Calculated properties

formula, space group, case, observed, theory, remark, result
rhombohedral Ga3Al4P7, "R3, no. 146", "neutral P vacancy (next to 2 Al and 2 Ga), pure-element reservoirs, 28-atom supercell", -, HSE06, -, E_f 4.39 eV
Al2O3, P21/c, -, Al2O3 (phase not stated): band gap 8.7 eV, r²SCAN, -, computed largest eigenvalue gap in the neighborhood of the Fermi level 5.180 eV; computed occupied-unoccupied gap 5.180 eV
monoclinic In2Ga2S3Se3, "C2, no. 5", "(100)-oriented surface, 19.0 Å thick", -, PBEsol, -, surface energy per unit area 0.33 J/m²
monoclinic MgAg3ZnGa, "P2_1/m, no. 11", -, -, r²SCAN, -, formation energy -0.05 eV atom⁻¹
tetragonal Ti2Ru3Al, "P4/mmm, no. 123", "(101)-oriented surface, 8.6 Å thick", -, r²SCAN, -, average distance from each atom to its closest neighbor 2.505 Å; slab thickness d between the centres of the outermost atoms 7.454 Å; minimum interatomic distance 2.401 Å
tetragonal Ti3GaN, "P4/mbm, no. 127", "(100)-oriented surface, 11.3 Å thick", -, HSE06, -, DOS within ~0.2 eV of EF 0.424 states/eV per atom
hexagonal MgYRh, "P-62m, no. 189", "(10-10)-oriented surface, 18.8 Å thick", -, PET-OMAD-S (machine-learned potential), -, surface energy per unit area 1.21 J/m²
Ca4Sn3GeN8, R-3m, "Sb substituting for Sn, 1 in 6", -, HSE06, doubtful: it includes the strain energy of another functional's geometry, substitutional energy 2.15 eV